Computed values

Calculations on cleavage of the In–O bond of In(OH)₂(H₂O)–OSi(OH)₃, a molecular model of indium silicate, by H₂O₂ in aqueous solution with retention of the O–O linkage (3 extra explicit H2O, [etchant] = 1 M, incoming ligand coordinates to the metal first) with ωB97M-V/SMD//B3LYP-D4 (remark: this method missed its lab check; includes the metal's uptake of water; the metal may hold too few waters; forms with a further bridge, which can be much lower, were left out) yield an electronic energy of the reactant complex relative to the separated reactants of -107.5 kJ/mol, an electronic energy of the first transition state relative to the separated reactants (In-O forms) of -88.6 kJ/mol, an electronic energy of the first intermediate relative to the separated reactants (with the bond whole and a new group other than water on the metal) of -95.0 kJ/mol, an electronic energy of the second transition state relative to the separated reactants (2 H transfers) of -63.3 kJ/mol, an electronic energy of the second intermediate relative to the separated reactants (with the bond whole and a new group other than water on the metal) of -106.0 kJ/mol and an electronic energy of the third transition state relative to the separated reactants (2 H transfers) of -54.4 kJ/mol.
Calculations on the aqueous reaction of water with the SiO₂ model cluster SiF₃-OSi(OH)₃ that breaks the Si–O bond (model with 6 extra explicit waters, reacting associatively in pure water) with ωB97M-V/SMD//B3LYP-D4 (remark: this method missed its lab check) yield an electronic energy of the reactant complex relative to the separated reactants of -58.9 kJ/mol, an electronic energy of the first transition state relative to the separated reactants (Si-O forms) of -59.8 kJ/mol, an electronic energy of the first intermediate relative to the separated reactants (adduct) of -81.7 kJ/mol, an electronic energy of the second transition state relative to the separated reactants (H transfer) of -77.4 kJ/mol, an electronic energy of the second intermediate relative to the separated reactants (adduct) of -90.0 kJ/mol and an electronic energy of the third transition state relative to the separated reactants (H transfer) of -51.0 kJ/mol.
Calculations on the aqueous cleavage of the Si-N bond of SiF3-N(SiH3)2 (a cluster model of silicon nitride) by acid hydrolysis with H3O⁺ (4 further explicit waters, etchant at 1 mol/L, associative path) with ωB97M-V/SMD//B3LYP-D4 (remark: this method missed its lab check; probably too high, as the hydronium must stay beside the bond) yield an electronic energy of the reactant complex relative to the separated reactants of -24.9 kJ/mol, an electronic energy of the first transition state relative to the separated reactants (Si-O forms) of -17.4 kJ/mol, an electronic energy of the first intermediate relative to the separated reactants (adduct) of -35.4 kJ/mol, an electronic energy of the second transition state relative to the separated reactants (2 H transfers) of -0.3 kJ/mol, an electronic energy of the second intermediate relative to the separated reactants (adduct) of -48.5 kJ/mol and an electronic energy of the third transition state relative to the separated reactants (Si-N breaks) of -37.6 kJ/mol.
Calculations on the hydrolysis of the Si-Si bond in SiH(SiH₃)₂-SiH₃ (a cluster model of silicon) in aqueous solution (adduct-free direct route in pure H₂O, 4 explicit waters in addition to the reactants) with ωB97M-V/SMD//B3LYP-D4 (remark: this method missed its lab check) yield an electronic energy of the reactant complex relative to the separated reactants of -22.8 kJ/mol, an electronic energy of the transition state relative to the separated reactants (Si-O forms, Si-Si breaks and H transfer) of 95.0 kJ/mol and an electronic energy of the product complex relative to the separated reactants of -72.8 kJ/mol.
With ωB97M-V/SMD//B3LYP-D4, we obtain for the Zn-O bond-breaking reaction between HF and Zn(OH)(H₂O)₂-OGa(OH)₂(H₂O) in water (model cluster for oxides of In, Ga, Zn or Sn, including IGZO and ITO) (3 extra explicit H2O, [etchant] = 1 M, incoming ligand coordinates to the metal first) (remark: this method missed its lab check; includes the metal's uptake of water; the metal may hold too few waters; forms with a further bridge, which can be much lower, were left out) an electronic energy of the reactant complex relative to the separated reactants of -108.8 kJ/mol.
Calculations on the aqueous cleavage of the Si-N bond of Si(OPO(OH)2)(OH)2-NHSiH3 (a cluster model of nitride in phosphoric acid) by H2PO4⁻ (3 further explicit waters, etchant at 1 mol/L, associative path) with ωB97M-V/SMD//B3LYP-D4 (remark: this method missed its lab check) yield an electronic energy of the reactant complex relative to the separated reactants of -98.4 kJ/mol, an electronic energy of the first transition state relative to the separated reactants (Si-O forms) of -75.1 kJ/mol, an electronic energy of the intermediate relative to the separated reactants (adduct) of -113.7 kJ/mol, an electronic energy of the second transition state relative to the separated reactants (Si-N breaks) of -94.1 kJ/mol and an electronic energy of the product complex relative to the separated reactants of -141.6 kJ/mol.
Calculations on the aqueous cleavage of the Ge-O bond of GeH(SiH3)2-OH (a cluster model of SiGe) by F⁻ (3 further explicit waters, etchant at 1 mol/L, associative path) with ωB97M-V/SMD//B3LYP-D4 (remark: this method missed its lab check) yield an electronic energy of the reactant complex relative to the separated reactants of -40.8 kJ/mol, an electronic energy of the intermediate relative to the separated reactants (adduct) of -28.3 kJ/mol, an electronic energy of the second transition state relative to the separated reactants (Ge-O breaks and 2 H transfers) of 26.7 kJ/mol and an electronic energy of the product complex relative to the separated reactants of 24.8 kJ/mol.
With ωB97M-V/SMD//B3LYP-D4, we obtain for the aqueous cleavage of the Si-Si bond of SiH-Si at a corner of a ten-atom cage cut from silicon and capped with H, as on a (111) face (a cluster model of silicon) by water (helped by NH3) (3 further explicit waters, etchant at 1 mol/L, direct path with no adduct) (remark: this method missed its lab check) an electronic energy of the reactant complex relative to the separated reactants of -27.4 kJ/mol, an electronic energy of the first transition state relative to the separated reactants (Si-O forms, Si-Si breaks and H transfer) of 25.0 kJ/mol, an electronic energy of the intermediate relative to the separated reactants (with the bond broken and a new group on the center) of 1.1 kJ/mol, an electronic energy of the second transition state relative to the separated reactants (H transfer) of 41.0 kJ/mol and an electronic energy of the product complex relative to the separated reactants of -66.6 kJ/mol.
With ωB97M-V/SMD//B3LYP-D4, we obtain for the ring-opening reaction between aqueous H₂F₃⁻ and the strained-SiO₂ model compound Si(OH)₂O(SiH₂O) via Si–O scission at Si(OH)₂-O (3 extra explicit H2O, [etchant] = 1 M, associative pathway) (remark: this method missed its lab check) an electronic energy of the reactant complex relative to the separated reactants of -58.4 kJ/mol, an electronic energy of the first transition state relative to the separated reactants (Si-F forms) of -44.6 kJ/mol, an electronic energy of the intermediate relative to the separated reactants (adduct) of -99.5 kJ/mol, an electronic energy of the second transition state relative to the separated reactants (Si-O breaks and H transfer) of -103.9 kJ/mol and an electronic energy of the product complex relative to the separated reactants of -180.2 kJ/mol.
Calculations on attack by H₂PO₄⁻(aq) on the SiON model cluster Si(OSiH₃)₂(NH₂)-NHSiH₃ with rupture of the Si–N bond (3 extra explicit H2O, [etchant] = 1 M, associative pathway) with ωB97M-V/SMD//B3LYP-D4 (remark: this method missed its lab check) yield an electronic energy of the reactant complex relative to the separated reactants of -43.8 kJ/mol, an electronic energy of the first intermediate relative to the separated reactants (adduct) of -102.5 kJ/mol, an electronic energy of the second transition state relative to the separated reactants (H transfer) of -46.7 kJ/mol, an electronic energy of the second intermediate relative to the separated reactants (adduct) of -74.3 kJ/mol, an electronic energy of the third transition state relative to the separated reactants (Si-N breaks) of -50.8 kJ/mol and an electronic energy of the product complex relative to the separated reactants of -122.4 kJ/mol.
With ωB97M-V/SMD//B3LYP-D4, we obtain for the aqueous cleavage of the Si-N bond of Si(SiH3)2(NH2)-NHSiH3 (a cluster model of silicon-rich nitride) by HF with H3O⁺ (3 additional explicit water molecules, 1 M preassociated etchant, associative pathway) (remark: this method missed its lab check) an electronic energy of the reactant complex relative to the separated reactants of -93.1 kJ/mol, an electronic energy of the first transition state relative to the separated reactants (Si-F forms and 2 H transfers) of -81.3 kJ/mol, an electronic energy of the first intermediate relative to the separated reactants (adduct) of -124.1 kJ/mol, an electronic energy of the second transition state relative to the separated reactants (H transfer) of -115.1 kJ/mol, an electronic energy of the second intermediate relative to the separated reactants (adduct) of -137.5 kJ/mol and an electronic energy of the product complex relative to the separated reactants of -174.3 kJ/mol.
With ωB97M-V/SMD//B3LYP-D4, we obtain for the aqueous cleavage of the Si-As bond of SiF3-AsH2 (a cluster model of arsenic-doped silicon) by water (model with 3 extra explicit waters, reacting associatively in pure water) (remark: this method missed its lab check) an electronic energy of the reactant complex relative to the separated reactants of -18.5 kJ/mol, an electronic energy of the first transition state relative to the separated reactants (Si-O forms) of -19.7 kJ/mol, an electronic energy of the first intermediate relative to the separated reactants (adduct) of -28.9 kJ/mol, an electronic energy of the second transition state relative to the separated reactants (H transfer) of -23.2 kJ/mol, an electronic energy of the second intermediate relative to the separated reactants (adduct) of -36.7 kJ/mol and an electronic energy of the third transition state relative to the separated reactants (Si-As breaks and 2 H transfers) of 16.6 kJ/mol.